{"compound": "He + Mo system (two neutral atoms in free space)", "system": "state: lowest found, energy reference: free atoms", "method": "scalar-relativistic LDA", "remark": "not checked against measurements", "interaction energy at a separation of 0.07 Å [eV]": 9954.7, "interaction energy at a separation of 0.1 Å [eV]": 5810.9, "interaction energy at a separation of 0.125 Å [eV]": 4021.6, "interaction energy at a separation of 0.15 Å [eV]": 2913.6, "interaction energy at a separation of 0.2 Å [eV]": 1697.5, "interaction energy at a separation of 0.25 Å [eV]": 1099.9}